DFT results

At the rev-vdW-DF2 level, Ti(CH3CH(CH3)O)4 adsorbed on Al-terminated γ-TiAl(110) shows a shortest bond from adsorbate Ti to surface Ti of 2.77 Å, a shortest bond from adsorbate Ti to surface Al of 2.86 Å, a shortest bond from adsorbate O to surface Al of 1.88 Å, a C-C bond length within the adsorbate of 1.52 Å, a longest Ti-O bond length within the adsorbate of 2.06 Å and a C-O bond length within the adsorbate of 1.45 Å.